First-principles data

Crystal; Symmetry; System; Theory; Remark; Result
the reaction HCl* → Cl* + H* on Rh(111) precovered with 6.0 N per nm²; -; 1.01 nm² cell; optB88-vdW//rev-vdW-DF2; "the same calculation in rev-vdW-DF2 missed its lab check on clean surfaces' barriers; the layer has a lower arrangement that the search missed; the layer rearranges into a lower form than its reference; the clean surface's value is doubtful"; transition-state destabilization relative to the clean surface, both energies referenced to the gas (positive = less stable) -0.12 eV
ligand-exchange reaction MoF₆ + Al(N(CH₃)₂)3 → Mo(N(CH₃)₂)F₅ + Al(N(CH₃)₂)2F in the gas phase; -; -; ωB97X-D3(BJ); -; "Mo-N bond length in the first product (bond formed by the reaction) 1.89 Å; Mayer bond order (MBO) of the newly formed Mo–N bond in the first product 1.25; Hirshfeld partial charge on the Mo atom of the first product 1.03 e; length of the newly formed Al–F bond in the second product 1.66 Å; MBO of the newly formed Al–F bond in product 2 1.05; partial atomic charge of aluminum in the second product (Hirshfeld method) 0.64 e"
reaction Mo((CH3)3CN)2* → Mo(CH3C(CH2)(CH3)N)((CH3)3CN)* + H* on Mo(111); -; -; optB88-vdW//rev-vdW-DF2; this method puts whole depositions too far uphill; reaction energy with each species adsorbed separately -0.09 eV
octafluorocyclobutane adsorbed on bare Si(100), with buckled dimers (p(2×2)); -; coverage 0.85 per nm², intact; r2SCAN+rVV10; at best metastable, as a reacted form is lower in r2SCAN+rVV10; "surface distortion energy 0.00 eV; distortion energy of the adsorbate, E_dist,ads 0.00 eV; interaction term of the adsorption energy, with adsorbate and surface in their deformed geometries -0.39 eV; dispersion component of the adsorption energy from the nonlocal correlation functional -0.29 eV"
surface reaction OSiO* → SiO* + O* on the Ni-terminated δ-Ni₂Si(100) surface (axes b < a < c); -; -; r2SCAN+rVV10//rev-vdW-DF2; the same calculation in rev-vdW-DF2 missed its lab check; reaction barrier measured from the adsorbed reactant 0.74 eV
BeCu; Pm3̄m; antiphase boundary with (110) as its boundary plane, with a shift of 1/2[1-11]; PBEsol on r2SCAN geometries; the same calculation in r2SCAN missed its lab check; fault energy per unit area 321 mJ/m²
HfSiO₄ glass; -; over 5 cells of 108 atoms; PBE0-D3(BJ) on r2SCAN+rVV10 geometries; a learned potential made the glass; theoretical median zone-center bandgap with tail states included 6.60 eV
Y-doped monoclinic HfO₂ (P21/c) with Y on 6.25% of cation sites and charge-compensating vacancies on 1.56% of O sites; -; clamped to the polar phase's (001) plane at +1% biaxial strain, in its own lowest orientation, one quasi-random Hf30Y2O63 cell; r2SCAN+rVV10; -; "lattice parameter β of the monoclinic cell 98.9 degrees; cell volume divided by the number of cation sites 34.76 Å3; (σxx + σyy)/2 with z along the plane normal, tensile positive 3.3 GPa"
the gas-phase dissociation GeMe3(NCO) → GeMe2(NCO) + CH3; -; -; r2SCAN-D4//ωB97X-D3(BJ); not checked against measurements; bond dissociation energy (BDE) at 0 K 3.13 eV
Cl in place of one Si atom 0.4 Å below the Si-terminated NbSi2(10-12) surface; -; Cl relaxes off the site; rev-vdW-DF2; this method missed its lab check on pure metals; "E_f(Cl_Si) vs. HCl(g) − 0.5 H₂(g) and solid Si -1.12 eV; impurity segregation energy, E(this site) − E(same site type 4.1 Å deep) -3.75 eV"
ZrO₂ in space group Pca2₁ (No. 29); -; (111) film at -2% biaxial strain, single domain, axis 1 the long one and 3 along the polarization as counted from fluorite; r²SCAN; not checked against measurements; d33,f along the film normal -3.79 pm/V
low quartz (O₂Si); -; complex of O-site S and a vacancy on the O sublattice, net spin 0 μB at charge 0 and 1 μB at charge -1; r²SCAN; "the same atoms are lower as another defect; such values missed their lab check"; "reorganisation energy λ for q = 0, starting at the q = -1 equilibrium geometry 1.73 eV; Huang–Rhys S of the final charge state 0 after a vertical transition at the geometry of charge state -1 58; ħΩ (charge 0, 0/-1 configuration coordinate) 25 meV; ħΩ (charge -1, 0/-1 configuration coordinate) 26 meV; full width at half maximum of the emission band at 0 K for hole capture at charge -1 0.64 eV"
HfO₂ (amorphous, 6.7 surface OH per nm²); -; S atom (bonded to H and C, and to Hf of the surface) of intact adsorbed EtSH, coverage 0.84 per nm²; PBEsol ΔSCF on r2SCAN+rVV10 geometries; "its lab check passed, but had no case like this; one small patch, and a learned potential made the glass"; S 2p3/2 BE (vs. E_vac of the adsorbate-free surface, one-point calibration to experiment) 168.25 eV
bare W(110); -; "tris(dimethylamino)silane adsorbed on a full inhibitor layer of (dimethylamino)trimethylsilane (bound by SiMe3(NMe2) → SiC5H14N* + ½ H2; 2.0 per nm²), less one molecule per cell,, 1.48 nm² cell"; transition-state theory on rev-vdW-DF2//r2SCAN+rVV10; "not checked against measurements; with estimated vibrations"; "Arrhenius activation energy Ea,des for desorption of the intact molecule, T = 250 °C 1.12 eV; base-10 logarithm of the rate constant for desorption of the intact molecule in s⁻¹ at 150 °C 7.7; base-10 logarithm of the rate constant for desorption of the intact molecule in s⁻¹ at 250 °C 10.3; base-10 logarithm of the rate constant for desorption of the intact molecule in s⁻¹ at 350 °C 12.0"
otherwise bare anatase TiO₂(101) slab carrying 3.4 adsorbed HCl per nm²; -; 1.16 nm² cell; r2SCAN+rVV10; -; "Ev of the slab relative to E_vac -8.05 eV; lowest empty electronic level of the slab, measured from vacuum -5.64 eV"
antipolar orthorhombic (Pbca) ZrO2 with Al on 3.12% of the cation sites, Sc on 3.12% of the cation sites and compensating vacancies on 1.56% of the O sites; -; stress-free, one quasi-random Zr30AlScO63 cell; r²SCAN; not checked against measurements; total energy difference with respect to the polar Pca2_1 polymorph -4.7 meV per formula unit